Computed values

Crystal & Space group & System & Method & HSE06 interlayer binding energy without van der Waals correction [meV/Å^2] \\
\hline
1T-platinum disulphide & - & scheme: MBD-FI, parts: layers & HSE06 without dispersion (on r2SCAN+rVV10's structures) & -6.1 \\
HfSe3 & P21/m & scheme: MBD-FI, parts: layers & HSE06 without dispersion (on r2SCAN+rVV10's structures) & -1.5 \\